Calculated properties

With r2SCAN, we obtain for ZrCu<sub>2</sub>Sn (Fm-3m) (remark: without LO-TO splitting) a top optical phonon of 176 cm-1.
Calculations on tetragonal bismuth oxyiodide with r2SCAN+D3(BJ) (remark: without LO-TO splitting) yield a top optical phonon of 449 cm-1.
Calculations on YInGa<sub>2</sub>N<sub>4</sub> (I-4) (under biaxial strain of -2.4% in the (001) plane) with r2SCAN (remark: without LO-TO splitting) yield a top optical phonon of 649 cm-1.
With CHGNet 0.3.0 (machine-learned potential), we obtain for Fe5NiGa2 (I4/mmm) (-1% biaxial strain in the (100) plane) (remark: without LO-TO splitting) a top optical phonon of 216 cm-1.